{"formula": "Ta2AlC", "sg": "P6_3/mmc, #194", "case": "Au_Al", "xc": "RPBE on r2SCAN geometries", "remark": "not checked against measurements", "solution energy (against bulk Au and bulk Al) [eV]": 0.35}
{"formula": "CH3O on PF3/Rh(111) at a precoverage of 3.0 PF3/nm²", "case": "surface cell area 1.01 nm²", "xc": "RPBE//rev-vdW-DF2", "remark": "the same calculation in rev-vdW-DF2 missed its lab check on clean surfaces", "formation energy (against CH4(g), H2O(g) and H2(g)) [eV]": 1.72, "change in adsorption energy from the clean surface (positive if weaker) [eV]": 0.04}
{"formula": "dissociation of adsorbed CH3CH2I into adsorbed C2H5 and I on Cl-precovered Ru(0001) (5.9 Cl atoms per nm²)", "case": "surface cell area 1.02 nm²", "xc": "r2SCAN+rVV10//rev-vdW-DF2", "remark": "the same calculation in rev-vdW-DF2 missed its lab check on clean surfaces' barriers; any barrier to entering the layer is left out", "energy of the transition state relative to the gas-phase reactant [eV]": -0.24}
{"formula": "1L TaOFCl (NbOI2 prototype) with alternating Cl and F bridges and Cl-bridged metal dimers", "case": "structure relaxed starting from a polar configuration", "xc": "r2SCAN meta-GGA", "remark": "not checked against measurements; it has no polar well", "lattice constant along the metal-oxygen chain axis [Å]": 3.832, "lattice constant along the halogen-bridged axis [Å]": 6.208, "thickness between its outer atomic planes [Å]": 3.91, "metal dimerization (long minus short metal-metal distance across the halogen bridges) [Å]": 0.447}
{"formula": "the aqueous cleavage of the Si-H bond of SiH(GeH3)(OH)-H (a cluster model of SiGe) by water", "case": "3 further explicit waters, in pure water, associative path", "xc": "DLPNO-CCSD(T)/CBS//B3LYP-D4 plus ωB97M-V/SMD solvation", "remark": "this method missed its lab check", "Gibbs energy barrier at 25 °C (largest rise from the reactants or any minimum reached first) [kJ/mol]": 116.6, "log10 of the Eyring rate per bond in s⁻¹ (25 °C, in pure water)": -7.6}
{"formula": "wurtzite AlN", "case": "Ge_Al–Vac_Al, charge -1, spin 1/2, about Cs symmetry, nucleus: N with 4 Al at 1.89 to 1.91 Å, 2.87 Å from the atom with the most spin", "xc": "r2SCAN on HSE06 geometries", "quadrupole coupling eQVzz/h of ¹⁴N [MHz]": 0.09, "net spin on the atom (in its Voronoi cell) [electrons]": 0.038}
{"formula": "amorphous indium gallium oxide with an atomic In:Ga ratio of 1:1", "case": "O atom (bonded to 3 Ga; 2.49 Å from the defect) at interstitial H (charge -1; as H on metal; nearest metals In at 1.8 Å, In at 2.2 Å, In at 2.5 Å, Ga at 3.0 Å and Ga at 3.2 Å)", "xc": "LAK on r2SCAN geometries", "remark": "such values missed their lab check; a learned potential made the glass; usually not the lowest form at this charge", "quadrupole coupling C_Q of ¹⁷O [MHz]": 5.86}
{"formula": "diamond-cubic Ge", "case": "S_Ge–Vac_Ge, at the measured lattice, charge +1, spin 1/2, about Cs symmetry, nucleus: Ge with 3 Ge at 2.46 to 2.48 Å, with the most spin", "xc": "PBEsol on HSE06 geometries", "remark": "probably depends on the cell's size; sensitive to the k-mesh; rough, as it's sensitive to the k-mesh; the isotropic part lacks core polarization", "isotropic ⁷³Ge hyperfine coupling a [MHz]": -123, "axial ⁷³Ge hyperfine coupling b (A∥ = a + 2b) [MHz]": -8.81}
{"formula": "S-substituted bixbyite Y2O3(111) (3.1 O per nm² replaced by S, starting from the bare surface)", "case": "1.94 nm² surface cell", "xc": "r2SCAN+rVV10", "remark": "from a provisional projection", "mean ICOHP of the intact back bonds to O before the modification (surface Y bonded to 1 S of the added atoms) [eV]": -3.69, "mean ICOHP of the intact back bonds to O after the modification (surface Y bonded to 1 S of the added atoms) [eV]": -3.80}
{"formula": "S impurity at the Σ9 (114)[1-10] symmetric tilt grain boundary in body-centered cubic W", "case": "area per solute atom of 0.85 nm²", "xc": "RPBE", "remark": "only its sign in r2SCAN was checked against measurements", "Rice-Wang change in the work of separation per solute atom (negative if embrittling) (solute left where the cleavage finds it) [eV]": -2.01}
{"formula": "amorphous indium gallium oxide with an atomic In:Ga ratio of 3:1", "case": "In atom (bonded to 5 O at 2.05 to 2.22 Å), undefected host, quenched structure no. 8", "xc": "r2SCAN with semicore states", "remark": "such values missed their lab check, which had only other elements; a learned potential made the glass", "quadrupole coupling C_Q of ¹¹⁵In [MHz]": -224}
{"formula": "gaseous MoF5(hmds)", "case": "name: (bis(trimethylsilyl)amido)pentafluoromolybdenum", "xc": "binary-encounter-Bethe (BEB) theory on G0W0 levels//ωB97X-D3(BJ)", "remark": "not checked against measurements", "electron-impact ionization rate coefficient (Maxwellian electrons, kT = 2 eV) [m³/s]": 3.8e-16, "electron-impact ionization rate coefficient (Maxwellian electrons, kT = 3 eV) [m³/s]": 4.2e-15, "electron-impact ionization rate coefficient (Maxwellian electrons, kT = 5 eV) [m³/s]": 3.4e-14, "electron-impact ionization rate coefficient (Maxwellian electrons, kT = 10 eV) [m³/s]": 2.1e-13}
{"formula": "ZrC", "sg": "Fm-3m, #225", "case": "Pd dissolved, element-rich limits at μ_i = μ_i(pure element) or where a vacancy formation energy reaches zero, other compounds neglected", "xc": "PBEsol on r2SCAN geometries", "remark": "not checked against measurements", "equilibrium activation energy of diffusion as an interstitial, from its most stable site (Zr-rich) [eV]": 5.54, "equilibrium activation energy of diffusion as an interstitial, from its most stable site (C-rich) [eV]": 4.57}
{"formula": "excess Zn atom in non-crystalline Na2Si2O5", "case": "ground-state site in each structural model, averaged over models", "xc": "PBEsol on r2SCAN geometries", "remark": "not checked against measurements; a learned potential made the glass", "transition level above valence band (+2/0) [eV]": 2.48}
{"formula": "an extra Ni atom in hydrogenated amorphous carbon (a-C:H) with 36% H", "case": "charge +1, Fermi level at mid-gap, mean over cells' lowest sites", "xc": "r2SCAN+rVV10 on r2SCAN geometries", "remark": "not checked against measurements; the glass is a bond-switching model", "solution energy (against bulk Ni) [eV]": 2.04, "solution energy (against a free Ni atom) [eV]": -2.81}
{"formula": "the second intermediate in the aqueous cleavage of the Mo-N bond of MoO2(OH)-NHMoO2OH (a cluster model of the oxidised surface of a nitride of Mo) by H2O2 (keeping its O-O bond)", "case": "3 further explicit waters, etchant at 1 mol/L, a path on which the metal first binds the new group; at this point: with the bond whole and a new group other than water on the metal", "xc": "B3LYP-D4/C-PCM", "Mo-N distance (bond to the leaving group) [Å]": 2.200}